Simulation summary

Crystal, Symmetry, System, Theory, Remark, Result
X2-scandium monosilicate, C2/c, "neutral native Si interstitial, 32-atom cell", RS-DDH, doubtful, calculated widest gap near the Fermi level 3.033 eV
InGa3Se4Te2, Cm, "S replacing Te (next to 3 Ga), 25% S", Hartree-Fock, -, calculated widest gap near the Fermi level 7.485 eV; calculated gap between filled and empty levels 7.485 eV